Compound; Case; Functional; Result
Pt_5 cluster on the clean W-terminated WC(0001) surface; lowest heaped or upright form; r2SCAN+rVV10; "smallest Pt-Pt separation within the cluster 2.58 angstrom; d_min(W_surf) 2.52 angstrom; net Bader charge of the cluster -2.97 e; sum of the Hirshfeld spin moments of the cluster atoms 0.0 Bohr magnetons; cluster adhesion energy referenced to the unrelaxed gas-phase cluster in its supported shape (positive means bound) 20.02 eV"
Pt_6 on monolayer h-BN; lowest heaped or upright form; r2SCAN+rVV10; "smallest Pt-Pt separation within the cluster 2.40 angstrom; d_min(N_surf) 2.19 angstrom; net Bader charge of the cluster -0.15 e; sum of the Hirshfeld spin moments of the cluster atoms 2.0 Bohr magnetons; cluster adhesion energy referenced to the unrelaxed gas-phase cluster in its supported shape (positive means bound) 3.37 eV"
a 4-atom Pt cluster on bare α-Al2O3(0001); lowest heaped or upright form; r2SCAN+rVV10; "smallest Pt-Pt separation within the cluster 2.39 angstrom; d_min(O_surf) 2.11 angstrom; net Bader charge of the cluster -0.52 e; sum of the Hirshfeld spin moments of the cluster atoms 1.7 Bohr magnetons; cluster adhesion energy referenced to the unrelaxed gas-phase cluster in its supported shape (positive means bound) 5.70 eV"
platinum cluster (n = 3) on a bare AlN(10-10) substrate; lowest heaped or upright form; r2SCAN+rVV10; "smallest Pt-Pt separation within the cluster 2.42 angstrom; d_min(N_surf) 2.07 angstrom; net Bader charge of the cluster -0.85 e; sum of the Hirshfeld spin moments of the cluster atoms 1.7 Bohr magnetons; cluster adhesion energy referenced to the unrelaxed gas-phase cluster in its supported shape (positive means bound) 7.30 eV"